Computed values

a-InGaZnO₄ cooled at a rate of 270 × 10¹² K/s, O atom (bonded to 1 Ga and 3 Zn at 1.89 to 2.10 Å), undefected host, quenched structure no. 8 by HSE06 on r2SCAN geometries (remark: such values missed their lab check; a learned potential made the glass) → electric quadrupole coupling constant C_Q of the O-17 nucleus -1.61 MHz